r2SCAN gives monoclinic SrYO2 [#11] a calculated density of 4.61 g/cm³, an energy above the lowest-energy combination of other phases of 72 meV/atom, a cohesive energy of the solid of 6.00 eV per atom and a density of states at the Fermi level of 0.09 per eV per atom.

r2SCAN predicts that monoclinic ordered Ga1.5Al0.5O3 [#11] has a calculated density of 5.42 g/cm³, an energy above the lowest-energy combination of other phases of 4 meV/atom and a cohesive energy of the solid of 5.30 eV per atom.

r2SCAN gives orthorhombic SrTiNb2N5 [#63] a calculated density of 6.08 g/cm³, an energy above the lowest-energy combination of other phases of 5 meV/atom, a cohesive energy of the solid of 6.16 eV per atom and a density of states at the Fermi level of 0.25 per eV per atom.

r²SCAN+rVV10 gives triclinic InAlNbSe5 [#1] a calculated density of 5.25 g/cm³, an energy above the lowest-energy combination of other phases of 75 meV/atom and a cohesive energy of the solid of 4.17 eV per atom.

r2SCAN predicts that Zr7B3 [P-3m1] has a calculated density of 6.36 g/cm³, an energy above the lowest-energy combination of other phases of 26 meV/atom, a cohesive energy of the solid of 6.29 eV per atom and a density of states at the Fermi level of 0.60 per eV per atom.

r2SCAN predicts that monoclinic CrCoSi2 [#4] has a calculated density of 6.14 g/cm³, an energy above the lowest-energy combination of other phases of 91 meV/atom, a cohesive energy of the solid of 4.66 eV per atom and a density of states at the Fermi level of 0.42 per eV per atom.

r²SCAN+rVV10 predicts that Be3Sb2P4 [P-3m1] has a calculated density of 3.83 g/cm³, an energy above the lowest-energy combination of other phases of 205 meV/atom, a cohesive energy of the solid of 3.58 eV per atom and a density of states at the Fermi level of 0.21 per eV per atom.

r2SCAN gives monoclinic SrPtAs2O5 [#14] a calculated density of 5.67 g/cm³, an energy above the lowest-energy combination of other phases of 45 meV/atom and a cohesive energy of the solid of 4.76 eV per atom.

r2SCAN predicts that orthorhombic ordered Sc0.5Ga0.5N [#31] has a calculated density of 5.18 g/cm³, an energy above the lowest-energy combination of other phases of 32 meV/atom and a cohesive energy of the solid of 5.50 eV per atom.

r2SCAN predicts that orthorhombic VNiC [#51] has a calculated density of 7.08 g/cm³, an energy above the lowest-energy combination of other phases of 69 meV/atom, a cohesive energy of the solid of 5.98 eV per atom and a density of states at the Fermi level of 0.84 per eV per atom.

PBEsol gives tetragonal Cr3MnAl2 [#99] a calculated density of 6.14 g/cm³ and a density of states at the Fermi level of 0.66 per eV per atom.

r2SCAN predicts that LiBeAlO3 [R3m] has a calculated density of 3.29 g/cm³, an energy above the lowest-energy combination of other phases of 27 meV/atom and a cohesive energy of the solid of 5.86 eV per atom.

r2SCAN gives tetragonal Ba3Fe4Ru2Ge6 [#139] a calculated density of 6.55 g/cm³, a cohesive energy of the solid of 4.37 eV per atom and a density of states at the Fermi level of 0.248 per eV per atom.

r2SCAN predicts that orthorhombic Cu3RuO4 [#58] has a calculated density of 6.35 g/cm³, an energy above the lowest-energy combination of other phases of 38 meV/atom, a cohesive energy of the solid of 4.46 eV per atom and a density of states at the Fermi level of 0.15 per eV per atom.

r2SCAN gives rhombohedral BeAlBON2 [#160] a calculated density of 3.55 g/cm³, an energy above the lowest-energy combination of other phases of 267 meV/atom and a cohesive energy of the solid of 6.06 eV per atom.

r²SCAN+rVV10 predicts that triclinic BaZrNbSe5 [#2] has a calculated density of 5.67 g/cm³, an energy above the lowest-energy combination of other phases of 62 meV/atom, a cohesive energy of the solid of 5.10 eV per atom and a density of states at the Fermi level of 0.18 per eV per atom.